DFT results

According to GGA-PBEsol, Al2CdMgSc2O8 (space group Pm) has a ⟨dNN⟩ (Al site, 5-fold coordination) of 1.876 Å.